Compound & Symmetry & Method & Result \\
\hline
cubic AcCu₃Tc₄O₁₂ & #204 & PBEsol, quasi-harmonic to first order & direction-averaged linear CTE at 300 K from PBEsol 7.8 ppm/°C; mean linear CTE (300–1000 K, PBEsol) 9.1 ppm/°C; PBEsol Grüneisen parameter γ at 300 K 1.53 \\
tetragonal Li₂LaPd₂ & #139 & PBEsol, quasi-harmonic to first order & direction-averaged linear CTE at 300 K from PBEsol 16.5 ppm/°C; PBEsol Grüneisen parameter γ at 300 K 1.31; a-axis thermal expansion coefficient at 300 K (PBEsol) 9.8 ppm/°C; CTE along b at 300 K (PBEsol) 9.8 ppm/°C; PBEsol linear thermal expansion coefficient along the c axis at 300 K 30.1 ppm/°C \\